First-principles data

amorphous SiO2 with 4.1 OH per nm², RuO4 adsorbed on a full inhibitor layer of methanesulfonic acid (bound by MeSO3H + OH* → CH3SO3* + H2O; 3.4 per nm²), less one molecule per cell,, 1.45 nm² cell
functional: transition-state theory on optB88-vdW//r2SCAN+rVV10
remark: not checked against measurements; one patch of a glass that a learned potential made; the slab has a lower form; with estimated vibrations
activation energy for molecular desorption from the Arrhenius equation at 250 °C: 0.55 eV
log10 of the rate constant for non-dissociative desorption in s⁻¹ at 150 °C: 8.8
log10 of the rate constant for non-dissociative desorption in s⁻¹ at 250 °C: 10.1
log10 of the rate constant for non-dissociative desorption in s⁻¹ at 350 °C: 10.9

free-standing brookite TiO2(010) slab with 3 cation layers, 9.2 x 5.4 x 5.1 Å reference cell for hkl, uncovered surfaces
functional: one-shot HSE06 on r2SCAN+rVV10 orbitals and geometries
remark: not checked against measurements; one-shot gaps come out too wide in this compound; the k-mesh can miss a band edge
mean of the top- and bottom-surface EAs: 3.43 eV
theoretical Eg (counting any surface states): 5.1 eV

phosphorus at the coincidence-lattice interface of iridium (111) with the tantalum-terminated (0001) face of WC-type TaN, Γ = 1/1.02 atoms/nm², 16:13 interface supercell, twisted by 13.9°, TaN lattice strained 2.7% and 2.7%
functional: PBEsol
remark: the same calculation in r2SCAN missed its lab check; an idealized interface, with no sites tried inside the TaN; the conductor would break within itself first
Rice-Wang strengthening energy per solute atom (positive = strengthening, negative = embrittling), solute remaining on the Ir surface: -2.16 eV

B atom inserted into amorphous Ru50Ta50, largest interstitial voids as initial sites, relaxed, arithmetic mean over sites
functional: RPBE on r2SCAN geometries
remark: not checked against measurements; a learned potential made the glass
dissolution energy relative to bulk B: -1.07 eV
dissolution energy at the saddle point of the lowest-barrier hop, relative to bulk B: -0.02 eV

gas-phase dissociative ionization e⁻ + Zn(OEt)2 → Zn(OEt) + OEt⁺ (rearranged) + 2 e⁻
functional: r2SCAN-D4//ωB97X-D3(BJ)
remark: not checked against measurements
thermochemical threshold Eth(0 K): 9.78 eV

alpha-aluminum oxide in R-3c, rhombohedral, substitutional copper impurity at the aluminum site, charge -2, atom: O with 3 Al at 1.78 to 1.86 Å, 2.5 Å from the defect
functional: r2SCAN
QTAIM atomic charge of O in the ground state: -1.66 e
change in O Bader charge relative to the perfect crystal: 0.02 e

Cu atom inserted into amorphous Y2Si2O7, q = 0, mean over supercells
functional: r2SCAN+rVV10 on r2SCAN geometries
remark: not checked against measurements; a learned potential made the glass; charge or spin leaves the guest in some cells; a saddle is unconfirmed
barrier for 10 Å migration out of its deepest site: 1.42 eV

the gas-phase reaction AlH2(iPr) → AlH3 + propene
functional: transition-state theory on r2SCAN-D4//PBE0-D3(BJ)
remark: not checked against measurements; the saddle lies below the separated products
common logarithm of the unimolecular rate coefficient in the high-pressure limit (s⁻¹), 200 °C: 2.1
common logarithm of the unimolecular rate coefficient in the high-pressure limit (s⁻¹), 300 °C: 3.9
common logarithm of the unimolecular rate coefficient in the high-pressure limit (s⁻¹), 400 °C: 5.3

gas-phase dissociation Ta(NtBu)(NEt2)2⁻ → Ta(NEt2)2 + NtBu⁻
functional: ωB97M-V//ωB97X-D3(BJ)
remark: not checked against measurements
dissociation energy at 0 K: 6.08 eV

perovskite compound BaZrO3, (111) epilayer with 0% biaxial strain, sp. gr. C2/m
functional: r2SCAN+rVV10
remark: not checked against measurements; its symmetry isn't settled
effective coordination number (ECoN) of Zr: 6
max. Zr displacement from ideal site: 0.00 Å
max. O displacement from ideal site: 0.10 Å

clean tungsten (110) surface, reaction CH3SO3* → CH3* + SO2* + O* at a full inhibitor layer of methanesulfonic acid (bound by MeSO3H → CH3SO3* + ½ H2; 6.1 per nm²), surface cell area 1.48 nm²
functional: optB88-vdW//r2SCAN+rVV10
remark: r2SCAN+rVV10 missed its lab check on layers' densities and losses; other bonds change too
activation energy Ea: 1.35 eV
highest energy barrier from a minimum lying on the path itself: 2.71 eV

wurtzite AlN co-doped with Zn (8.33% of cation sites) and Hf (8.33% of cation sites), film orientation (0001), +2% biaxial strain, single quasi-random Al40Zn4Hf4N48 supercell, mono-domain
functional: r2SCAN+rVV10
frozen-ion piezoelectric stress coefficient e33: -0.40 C/m2
piezoelectric tensor component e33, internal-displacement contribution: 2.62 C/m2
C33 (clamped-ion): 408 GPa

gas-phase abstraction TS for SiH2I2 + H → SiH2I + HI, doublet pathway
functional: ωB97X-D3(BJ)
unsigned imaginary frequency νi: 220 cm^-1
total Hirshfeld charge of the reactant 1 fragment: 0.00 e
total spin population on the atoms of the first reactant: 0.58

gallium(III) arsenide (GaAs) in F-43m, cubic, Mg on Ga's site at the coherent twin boundary on (111), twinned by rotation, not reflection, net charge -1
functional: HSE06 on r2SCAN geometries (VASP)
remark: not checked against measurements; uncertain by about 0.005 eV from the potential step across the fault
dopant segregation energy at the site closest to the fault plane, taken from the side of the polar fault with the lower dopant energy, negative values meaning segregation is favored: -0.023 eV

MgCl2(10-14), reaction Mg* + 2 Cl* + NH3(g) → Mg vacancy + MgCl(NH2)(g) + HCl(g) at a top Mg atom (originally bonded to 5 Cl), 1.56 nm² cell
functional: rev-vdW-DF2//r2SCAN+rVV10
remark: r2SCAN+rVV10 missed its lab check on which materials etch
net reaction energy per atom removed: 4.48 eV

Σ83 [1-10](119) symmetric tilt GB in FCC Cu
functional: RPBE
remark: the same calculation in r2SCAN missed its lab check; may depend on the cell's size
grain boundary energy: 0.584 J m⁻²

the reaction hfac* + O* → CF3C(O)CC(CF3)O* + OH* on Ru(0001), hfac: hexafluoroacetylacetonate
functional: harmonic transition-state theory on r2SCAN+rVV10//rev-vdW-DF2
remark: the same calculation in rev-vdW-DF2 missed its lab check on barriers; a much lower path may exist
log10 k_fwd (s⁻¹ per site, unit coverages) at 200 °C: -7.5
log10 k_fwd (s⁻¹ per site, unit coverages) at 300 °C: -3.7
log10 k_fwd (s⁻¹ per site, unit coverages) at 400 °C: -1.1
log10 of the backward rate constant in site⁻¹ s⁻¹ at 300 °C and unit coverages: 2.6

O vacancy with added N near the amorphous HfO2/amorphous In2O3 interface, in the amorphous In2O3, 1.3 Å away from interface 1
functional: TASK
remark: one site in one model; a metastable level in HSE06; the glass itself may hold the carrier; the same calculation in HSE06 missed its lab check
thermodynamic charge-state transition energy (0/-1) measured from the valence band top of amorphous In2O3: 1.63 eV

monoclinic gallium(III) oxide, substitutional nitrogen impurity at the oxygen site, 3-fold O site (bonded to 2 tetrahedral Ga), q = -1, without phonon–carrier scattering, defect density 1e20 cm⁻³
functional: r2SCAN + T-matrix and Boltzmann transport
remark: this method missed its lab check on dopants that give free carriers; the longest shear waves are probably too slow
average phonon-defect relaxation rate 1/τ at 1 THz, mass mismatch only: 6e-05 ns⁻¹

an adlayer of EtCp on Al/Co-terminated CoAl(110), 0.91 nm² cell
functional: RPBE//rev-vdW-DF2
remark: not checked against measurements
average formation energy per adsorbate with respect to CH4 and H2 gases, 1.1 adsorbates/nm²: 7.88 eV
average formation energy per adsorbate with respect to CH4 and H2 gases, 2.2 adsorbates/nm²: 8.14 eV
average formation energy per adsorbate with respect to CH4 and H2 gases, 4.4 adsorbates/nm²: 8.83 eV

ordered Hf0.5Zr0.5O2 in Pc, monoclinic, hydrogen interstitial paired with interstitial oxygen, polar orthorhombic phase, Hf and Zr in alternate (001) planes, charge 0, spin 1/2, about C1 symmetry, nucleus: Hf with 8 O at 2.10 to 2.64 Å, 2.13 Å from the atom with the most spin
functional: HSE06
remark: this charge is never the stable one
∫(ρ↑ − ρ↓) dV over the atom's Voronoi cell: -0.002 electrons
d contribution to the site's PAW-sphere spin magnetisation: -0.002 electrons

CuAu-I ordered In0.5Ga0.5As, antisite arsenic on the gallium sublattice, atomically ordered alloy, global-minimum geometry for each charge state q
functional: HSE06
remark: not checked against measurements
trace of the relaxation volume tensor for q = +1, EF at the VBM: 9.4 Å^3
relaxation volume for q = +1, EF at the CBM: 26.1 Å^3
sensitivity of the defect formation energy to biaxial tensile strain in the (001) plane, charge state +1, electron chemical potential at the VBM: -79 meV/%
sensitivity of the formation energy to tensile strain along [100] of the tetragonal unit cell with transverse directions stress-free, charge state +1, EF = VBM: -39 meV/%

an adlayer of NiCp on Si-terminated NiSi2(111), 1.15 nm² cell
functional: rev-vdW-DF2
work function for an areal density of 3.5 adsorbates per nm²: 4.01 eV
mean Bader charge per adsorbate at 3.5 per nm²: -0.46 e
work function for an areal density of 5.2 adsorbates per nm²: 4.70 eV
mean Bader charge per adsorbate at 5.2 per nm²: -0.46 e

indium(III) nitride (InN), tungsten interstitial
functional: HSE06
remark: the guest may have taken a host atom's site; this charge state isn't settled
nearest-neighbor W-N distance (charge state +6): 1.86 Å
nearest-neighbor W-N distance (charge state +5): 1.86 Å